Crystal & Symmetry & Case & Theory & Remark & Result \\
\hline
tetragonal MnF2 (100) with a monoclinic Ca3WO6 (10-1) overlayer & - & - & r2SCAN+rVV10 with HSE06 band edges & - & barrier height for holes going from the film to the substrate -0.740 eV; barrier height for electrons going from the substrate to the film -0.938 eV \\
HfO2 with a Zr3Ru overlayer & - & - & r²SCAN & a learned potential made the glass & vacuum work function of the electrode cleaved from the insulator 3.37 eV; unrelaxed work of adhesion 3.50 J/m2 \\
Fm-3m Ag(110) on R-3m KLaTe2(0001), fit 3 & - & - & r2SCAN+rVV10 & this method failed a lab check: work of separation & interface separation energy 0.281 J/m2 \\
Li2AuSn & F-43m & - & r²SCAN & - & G-modulus 29 GPa; Young modulus 77 GPa \\
I-42d AgGaS2(101) on I-42d CuGaSe2(101) & - & - & r2SCAN+rVV10 with HSE06 band edges & - & barrier height for holes going from the film to the substrate -0.829 eV; barrier height for electrons going from the substrate to the film 0.0783 eV \\
PtTe/ML WSSe (S side down) & - & - & r2SCAN+rVV10 with HSE06 band edges & this method failed a lab check: a barrier's change between two contacts, against spectra & Ec − EF at the interface 0.819 eV; EF − Ev at the interface 1.11 eV \\
RbFe2Te3 & Cmcm & (0 1 0)-oriented surface & r²SCAN & - & E_surf 0.09 J/m2 \\
Zr3TiN & C2/m & - & r²SCAN & the magnetic order is undecided & maximum local moment m_max 0.26 μ_B; magnetisation μ0M 0.00 T; magnitude of the spin polarization at the Fermi level 0.00 %; ferromagnetic stabilization energy relative to the lowest competing magnetic order -1 meV per magnetic atom \\
tetragonal SrWO4 (001)/monoclinic AlGa3N4 (010) [wurtzite (11-20)] & - & - & r2SCAN+rVV10 & - & interface separation energy 1.77 J/m2; shortest interfacial contact distance 1.80 Å; dipole-induced potential shift at the interface -0.232 eV \\
2D heterostructure InSe/PtSeS & - & - & r2SCAN+rVV10 with HSE06 band edges & - & barrier height for electrons going from the bottom layer to the top layer 0.582 eV \\
cubic PtSn2 (111)/trigonal SrMg2N2 (0001) & - & - & r2SCAN+rVV10 & this method failed a lab check: work of separation & interface separation energy 1.05 J/m2 \\
WSi2N4 on BiITe & - & - & r2SCAN+rVV10 & - & interlayer binding energy per unit area 14.7 meV Å⁻²; d_interlayer 3.54 Å; interface dipole (ID) -0.129 eV \\
β-AlGa0.5In0.5O3–β-In0.5Al1.5O3 heterointerface, coherently strained to (−201)-oriented β-Ga2O3 & - & - & a dielectric-dependent hybrid with spin–orbit coupling & this method failed a lab check: barrier for holes & barrier height for holes going from the first layer to the second layer 0.269 eV \\
Pm-3m BaMoO3(100) on P4/nmm LaOBr(001) & - & - & r2SCAN+rVV10 & - & shortest interfacial contact distance 2.72 Å; dipole-induced potential shift at the interface 0.373 eV \\
F-43m AlP(100) on Pm-3m SrTiO3(100), fit 3 & - & - & r2SCAN+rVV10 & - & interface separation energy 1.97 J/m2; shortest interfacial contact distance 1.83 Å; dipole-induced potential shift at the interface 1.34 eV \\
cubic HfN (100)/orthorhombic YScO3 (001) & - & - & r2SCAN+rVV10 & - & shortest interfacial contact distance 2.04 Å; dipole-induced potential shift at the interface -0.302 eV \\
Mo (110) deposited on matlockite-structured LaOBr (001) & - & - & r2SCAN+rVV10 & this method failed a lab check: a work of adhesion's change between two substrates & work of interfacial separation per unit area 0.620 J/m2; W_adh (upper limit 2 × metal surface energy) 0.622 J/m2; contact angle (CA) 145 degrees \\
2D heterostructure InOCl/arsenene & - & - & r2SCAN+rVV10 with HSE06 band edges & - & barrier height for electrons going from the bottom layer to the top layer -0.851 eV \\
Pd on BAs(001) & - & - & r²SCAN & - & specific interfacial energy -0.374 J/m2 \\
W (110) deposited on Ta-terminated TaN (0001) (ε-TaN type) & - & - & r2SCAN+rVV10 & - & work of interfacial separation per unit area 6.27 J/m2; W_adh (upper limit 2 × metal surface energy) 6.27 J/m2; contact angle (CA) 53.0 degrees; vertical distance across the interface 2.26 Å \\
P-3m1 Ta2C(01-11) on C2/c CaGa4O7(110), fit 2 & - & - & r2SCAN+rVV10 & this method failed a lab check: work of separation & interface separation energy 2.25 J/m2 \\
rhombohedral NaHF2 (01-12)/rhombohedral Al2O3 (01-12) & - & - & r2SCAN+rVV10 & - & interface separation energy 1.11 J/m2; shortest interfacial contact distance 1.90 Å; dipole-induced potential shift at the interface -2.73 eV \\
tetragonal FePt (001)/cubic LaRh2 (100), coincidence cell 2 & - & - & r2SCAN+rVV10 & - & interface separation energy 4.13 J/m2; shortest interfacial contact distance 2.56 Å; V_CPD 0.641 eV \\
orthorhombic CuSe2 (010) on cubic InP (110) & - & - & r2SCAN+rVV10 with HSE06 band edges & this method failed a lab check: a barrier's change between two metals on one substrate & Ec − EF at the interface 0.633 eV; EF − Ev at the interface 0.749 eV \\